Calculated properties

1. ordered SnS<sub>0.5</sub>Se<sub>1.5</sub> (Pm), 2D slab, number of layers: 1: PBE+D3(BJ) average nearest-neighbour interatomic distance 2.659 Å, height difference Δz between the highest and lowest atoms 3.230 Å, a 3.781 Å, cell length b 6.539 Å
2. CrB<sub>4</sub> (Immm), (110) slab, 9.6 Å thin film: GGA-PBE (remark: doubtful: it includes the strain energy of another functional's geometry) surface formation energy 2.4 J/m2